First-principles data

We ran HSE06@PBE on Cs4Sn3PbBr12 (Im-3m) and found that its calculated energy gap is 1.16 eV.

We ran rev-vdW-DF2 on TiSnSe4 (C2/m) and found that its calculated energy gap is 0.00 eV.

When trigonal intermetallic PdNi2 (P-3m1, no. 164) is calculated with revPBE, the calculated energy gap is 0.00 eV.

When a (100)-oriented film of intermetallic Fe2Ni3 (about 7 Å thick ({211} on the underlying cubic axes), with Pt for the outermost Ni) is calculated with DFT (r2SCAN), the calculated energy gap is 0.00 eV.